DFT results

C10H22N4O8 (P1) was studied in HSE, where its computed smallest direct band-gap energy Eg,dir equals 4.19 eV and its bandgap calculated with spin–orbit coupling (SOC) equals 4.14 eV. Within HSE, PdCo2Te6 (P-31m) is found to have a computed band gap of 0.00 eV.